According to r2SCAN molecular dynamics, the recoil ejection of SiCl from the surface of initially bare Si(100), with buckled dimers (p(2×2)), then modified (added Cl: 1.7 per nm²) (kick along the outward normal to the group SiCl as a whole, which has 3 Si-Si bonds to the surface and whose Si lies 1.93 Å below the highest atom, 1.18 nm² cell at 0 K, one trajectory after a recoil of 9.227 eV) has a Δz of SiCl at 9.84 fs of 0.51 angstrom, a Δz of SiCl at 20.49 fs of 1.01 angstrom, a Δz of SiCl at 34.32 fs of 1.55 angstrom, a Δz of SiCl at 50.8 fs of 2.07 angstrom, a Δz of SiCl at 68.78 fs of 2.55 angstrom and a Δz of SiCl at 90.39 fs of 3.01 angstrom.